According to HSE06 on r2SCAN geometries, an O atom (bonded to 2 In and 1 Zn; to 2 In, 1 Ga and 1 Zn without the defect; 2.72 Å from the defect) at an O vacancy (charge +2; the missing O was bonded to 1 In, 1 Ga and 1 Zn; nearest metals Ga at 2.1 Å, In at 2.4 Å, Zn at 2.4 Å, Zn at 2.8 Å and In at 3.2 Å) in low-density non-crystalline InGaZnO4 (mass density 5.24 g/cm³) (remark: such values missed their lab check; a learned potential made the glass) has a ¹⁷O QCC (C_Q) of 6.09 MHz.
According to r2SCAN+rVV10, the reaction O-H* + SiMe3(NHSiMe3) → O-SiMe3* + SiMe3(NH2) (SiMe3(NHSiMe3) = hexamethyldisilazane) on amorphous SiO2 surface bearing 4.1 OH groups per nm² (1.45 nm² supercell) (remark: not checked against measurements; one patch of a glass that a learned potential made; the reference surface relaxed to a lower form; the slab has a lower form) has a reaction energy with the products still adsorbed, referenced to the separated reactants of -1.44 eV, a ΔE_rxn (separated reactants → separated products) of -0.79 eV and a byproduct desorption energy, E_des of 0.65 eV.
At the r2SCAN ΔSCF on r2SCAN+rVV10 geometries level, a surface Ge atom (bonded to 3 Ge, and to Mo of the adsorbate; 0.5 Å below the adsorbate-free surface's top heavy atom) beside the adsorbed product of the step MoO2Cl2 → MoO2Cl* + Cl* on bare Ge(100), with buckled dimers (p(2×2)) (coverage 0.78 per nm²) (remark: its lab check passed, but had no case like this; a 3p hole stands in for the 3d one; the product may have lower forms) shows an EB(Ge 3d5/2) (adsorbate-free surface E_vac = 0, calibrated to one experimental line) of 33.80 eV, a germanium 3d5/2 core-electron binding energy shift (ΔCEBE) from the same level in the substrate of 0.00 eV, an initial-state term of ΔEB(Ge 3d5/2) relative to the substrate line of 0.09 eV and a final-state term of ΔEB(Ge 3d5/2) relative to the substrate peak of -0.09 eV.
At the a mean-field microkinetic model on rev-vdW-DF2 (worse than guessing on published processes) level, thermal ALD of Mo on Mo(110) from Mo(CO)6, then CH3CH(CH3)OH (doses: 10 Pa for 2 s then 100 Pa for 10 s, with 5 s purges) (remark: this model missed its lab check; the model has no sink for the precursor's carbon, so any that stays limits growth; saturation is unsure, as dense layers rebuild the surface; no growth of Mo, with solid C favoured; that may be false, as this functional puts deposition too far uphill) shows a net growth per cycle of molybdenum at a deposition temperature of 100 °C of 0.089 atoms/nm².
At the r2SCAN ΔSCF on r2SCAN+rVV10 geometries level, an F atom (bonded to C; one of 3 alike) of intact adsorbed CF3 on bare Ru(0001) (coverage 0.99 per nm²) (remark: not checked against measurements) shows a F 1s binding energy shift relative to F bonded to H in gas-phase HF (work function of the adsorbate-free surface added) of -3.41 eV, a F 1s initial-state shift vs. H-bound F in HF(g), adsorbate-free surface work function added of 1.38 eV and a final-state component ΔE_final of the F 1s shift from F bonded to H in HF gas, after addition of the work function of the surface without adsorbate of -4.79 eV.
According to transition-state theory on RPBE//r2SCAN+rVV10, the etch step *HfCl3 + HCl(g) → *HfCl3-Cl + H (on 1 O) (HCl splitting its H-Cl bond) on chlorinated monoclinic HfO2(-111), with 2.3 terminal Cl and 6.9 bridging Cl per nm² (1.31 nm² cell) (remark: not checked against measurements; includes the strain of a crowded layer) has a log10(rate/s⁻¹) per free site, from the gas at 1 Torr and 25 °C of -30.2, a log10(rate/s⁻¹) per free site, from the gas at 1 Torr and 250 °C of -16.2 and a log10(rate/s⁻¹) per free site, from the gas at 1 Torr and 600 °C of -8.7.
According to r2SCAN, substitutional In on the Si site at the 90° Shockley partial dislocation in Si [Fd-3m, no. 227] (Burgers vector 1/6⟨112⟩, line along ⟨110⟩, glide plane (111), core structure: glide set, with the double-period reconstruction, one defect per 15.4 Å of line) (remark: not checked against measurements) has an ε(0/-1) − E_VBM in the bulk of 0.07 eV.
At the r2SCAN-D4//ωB97X-D3(BJ) level, the formation of the loosely bound complex Ga(NH3)⁻ and a free Cl atom by DEA to GaCl(NH3) in the gas phase (remark: not checked against measurements) shows a thermochemical threshold at 0 K of 4.58 eV.
At the LAK on r2SCAN geometries level, an In atom (bonded to 6 O; 3.89 Å from the defect) at an O vacancy holding one H (charge +1; as H on metal; the missing O was bonded to 2 In, 1 Ga and 1 Zn; nearest metals In at 2.0 Å, In at 2.2 Å, Zn at 2.5 Å, Ga at 2.8 Å and Zn at 3.6 Å) in amorphous InGaZnO_x (In/Ga/Zn molar ratio 5/1/3) (remark: such values missed their lab check, which had only other elements; a learned potential made the glass; the structure isn't a minimum in HSE06) shows a ¹¹⁵In quadrupolar coupling constant C_Q of 98 MHz.
According to r2SCAN, Ni substituting for W at the Σ9 (114)[1-10] symmetric tilt grain boundary in bcc W (GB coverage: 1 Ni/(0.21 nm²), loading: tension along the GB normal, T: 0 K, lateral lattice: fixed, bicrystal: 34 sites, min. width: 4.5 Å, GB spacing: 13 Å, strain reference: clean bicrystal length) has a distance between the W-W neighbours that the load stretches most (at the highest stress) of 3.87 Å, a radius of the largest void, to the nearest nucleus (at the highest stress) of 2.3 Å and a largest lateral slip between neighbouring atoms (at the highest stress) of 0.3 Å.
At the HSE06 on r2SCAN geometries level, an In atom (bonded to 4 O at 2.01 to 2.15 Å) in amorphous InGaZnO_x (In/Ga/Zn molar ratio 10/1/1) (defect-free quenched configuration #3) (remark: such values missed their lab check, which had only other elements; a learned potential made the glass; the sign means little, as η is near 1) shows a ¹¹⁵In quadrupolar coupling constant C_Q of -309 MHz.
At the r2SCAN level, F on C's site in 4H-SiC [P63mc] (on the quasi-cubic site of C, net spin 0 μB at charge +3 and 1 μB at charge +2, in a metastable form at charge +3) (remark: one charge is never the lowest (negative U)) shows a configuration-coordinate difference ΔQ between the q = +3 and q = +2 equilibrium geometries of 2.56 amu^½ Å and a max. atomic displacement, +3/+2 of 0.48 Å.
According to r2SCAN+rVV10, Cl/Pt(111) with 15.0 Cl atoms nm⁻² adsorbed on the originally clean surface (0.80 nm² surface cell) (remark: a rebuilt layer, which a real surface needn't reach; from a provisional projection; r2SCAN+rVV10's magnetism here may be an artefact) has an ICOHP_avg(Cl–Pt) for introduced Cl bound to 2 Pt (the highest of them more than 0.6 Å above that Cl) of -2.61 eV and a mean ICOBI bond order of Cl–Pt bonds for an added Cl atom bound to 2 Pt with at least one of them over 0.6 Å higher than itself of 0.38.
At the ωB97M-V//PBE0-D3(BJ) level, the gas-phase reaction ZnCl(OEt) → ZnCl(OH) + C2H4 (remark: not checked against measurements) shows a 298 K reaction enthalpy of 48.9 kJ mol⁻¹, a reaction Gibbs energy, ΔrG, at T = 298 K and p = 1 bar of 6 kJ mol⁻¹, a reaction Gibbs energy, ΔrG, at T = 500 K and p = 1 bar of -25 kJ mol⁻¹ and a reaction Gibbs energy, ΔrG, at T = 700 K and p = 1 bar of -56 kJ mol⁻¹.
According to detailed balance with unit sticking on rev-vdW-DF2, O3 adsorbed on Ni(111) (remark: this method missed its lab check on binding energies; a stray imaginary mode, so a lower structure may lie near; some starts fell apart, so it may be short-lived) has a log10 of the desorption rate constant in s⁻¹ at 200 °C of -14.7, a log10 of the desorption rate constant in s⁻¹ at 300 °C of -9.3 and a log10 of the desorption rate constant in s⁻¹ at 400 °C of -5.6.